DFT results

crystal & space group & observed & method & result \\
\hline
ThIrIn & Pnma, #62 & - & r2SCAN meta-GGA & calculated density 13.12 g/cm³; decomposition energy ΔEd (compound minus competing phases) 17 meV per atom; cohesive energy Ec 6.01 eV per atom; electronic DOS g(EF) 0.48 per eV per atom \\
MnBr2 & P-3m1, #164 & density = 4.385 g/cm³ (CdI2 type, 298 K, pycnometry in toluene) & r2SCAN+U & calculated density 4.17 g/cm³ \\
Rb2Ag2GeS4 & C2/c, #15 & Rb2Ag2GeS4 (monoclinic): density = 4.159 g/cm³ (X-ray density) & r2SCAN meta-GGA & calculated density 4.06 g/cm³; decomposition energy ΔEd (compound minus competing phases) -9 meV per atom; cohesive energy Ec 3.35 eV per atom \\
KLaHf2S6 & C2/m, #12 & - & DFT (PBEsol) & calculated density 4.14 g/cm³ \\
Hf2Ir5Pd & P4/mmm & - & r2SCAN meta-GGA & calculated density 19.24 g/cm³; decomposition energy ΔEd (compound minus competing phases) 35 meV per atom; cohesive energy Ec 7.37 eV per atom; electronic DOS g(EF) 0.59 per eV per atom \\
Li4(SO4)S & Ima2 & - & r2SCAN meta-GGA & calculated density 1.95 g/cm³; decomposition energy ΔEd (compound minus competing phases) 83 meV per atom; cohesive energy Ec 4.16 eV per atom \\
Hf5CoBi3 & P63/mcm, #193 & - & r2SCAN meta-GGA & calculated density 13.67 g/cm³; decomposition energy ΔEd (compound minus competing phases) 108 meV per atom; cohesive energy Ec 5.02 eV per atom; electronic DOS g(EF) 0.70 per eV per atom \\
CsSrBrCl2 & Cmcm, #63 & - & r2SCAN+rVV10 & calculated density 3.58 g/cm³; decomposition energy ΔEd (compound minus competing phases) 41 meV per atom; cohesive energy Ec 3.91 eV per atom \\
Ba2Pb2Al2O7 & P-3, #147 & - & r2SCAN meta-GGA & calculated density 6.48 g/cm³; decomposition energy ΔEd (compound minus competing phases) -13 meV per atom; cohesive energy Ec 5.47 eV per atom \\
FeNi6Ga & Fm-3m & - & DFT (PBE) & calculated density 8.76 g/cm³; decomposition energy ΔEd (compound minus competing phases) 14 meV per atom; cohesive energy Ec 4.68 eV per atom; electronic DOS g(EF) 0.87 per eV per atom \\
ThC8 & Pmmm & - & r2SCAN+rVV10 & calculated density 6.19 g/cm³; decomposition energy ΔEd (compound minus competing phases) 160 meV per atom; cohesive energy Ec 7.53 eV per atom; electronic DOS g(EF) 0.23 per eV per atom \\
W8Os2C7 & R-3m, #166 & - & r2SCAN meta-GGA & calculated density 16.98 g/cm³; cohesive energy Ec 7.89 eV per atom; electronic DOS g(EF) 0.295 per eV per atom \\